At the G0W0 from r²SCAN (with r²SCAN's spin-orbit coupling added) level, Mg2CdTe3 (space group P3m1) shows a calculated lowest direct energy gap at the G0W0 level including spin–orbit interaction of 2.61 eV and a calculated difference between the direct and fundamental band gaps (G0W0+SOC) of 0.00 eV.